First-principles data

| compound | space group | method | remark | energy relative to the composition-weighted average of TiB₂ and TiGa₂ in their P6/mmm forms [meV/atom] |
|---|---|---|---|---|
| Ti₂Ga₃B | Imm2, #44 | PBEsol | doubtful: the cell and its end members may not have kept one structure | 311.3 |